PBEsol+DMFT run on PbCoS₂ in P4/nmm, in the unit cell of BaCoS₂ finished: largest lasting moment of a d shell in the paramagnet = 1.279 μB, largest instantaneous moment of a d shell = 1.732 μB, mass enhancement of the quasiparticles = 3.946
PBEsol+DMFT run on MgCdCoAs₂O₈ in P1 finished: largest lasting moment of a d shell in the paramagnet = 2.887 μB, largest instantaneous moment of a d shell = 2.910 μB
PBEsol+DMFT run on Ir₅CoAl₄ in P4/mmm, (001) biaxial strain, ε = +1% finished: largest lasting moment of a d shell in the paramagnet = 1.817 μB, largest instantaneous moment of a d shell = 2.003 μB
PBEsol+DMFT run on TiCoIrCu in P4₂22 finished: largest lasting moment of a d shell in the paramagnet = 0.526 μB, largest instantaneous moment of a d shell = 1.578 μB, mass enhancement of the quasiparticles = 1.575
PBEsol+DMFT run on Fe₃Ni₅ in R-3m, under an applied pressure of 7.5 GPa finished: largest lasting moment of a d shell in the paramagnet = 1.899 μB, largest instantaneous moment of a d shell = 2.415 μB
PBEsol+DMFT run on NbMo3Se7Te in P3m1, +2% biaxial strain in the (0001) plane, other dimensions held finished: largest lasting moment of a d shell in the paramagnet = 0.259 μB, largest instantaneous moment of a d shell = 1.780 μB, mass enhancement of the quasiparticles = 1.162
PBEsol+DMFT run on Mn₂IrCo₂PdGa₂ in Fmm2 finished: largest lasting moment of a d shell in the paramagnet = 3.766 μB, largest instantaneous moment of a d shell = 3.888 μB
PBEsol+DMFT run on cobalt monoboride in I4₁/amd finished: largest lasting moment of a d shell in the paramagnet = 0.165 μB, largest instantaneous moment of a d shell = 1.415 μB, mass enhancement of the quasiparticles = 1.376